Crystal; Space group; Functional; Remark; Calculated largest energy gap near the Fermi level [eV]
Li3VOF5; P1; DD-RSH-CAM; doubtful; 9.419